According to LAK on r2SCAN geometries, substitutionally Si-doped InAlP₂ (P-4m2, 3.12% of P sites, 6.8×10²⁰ cm⁻³) (ordered alloy, periodic array of neutral dopants, at the undoped r2SCAN lattice, no spin-orbit coupling) (remark: not checked against measurements) has an energy of the conduction valley at 0.21 of the way from Γ to Z relative to the band edge (undoped host) of 0.137 eV, a change on doping in the energy of the conduction valley at 0.21 of the way from Γ to Z relative to the band edge of -0.001 eV, an energy of the conduction valley at R relative to the band edge (undoped host) of 0.323 eV and a change on doping in the energy of the conduction valley at R relative to the band edge of 0.000 eV.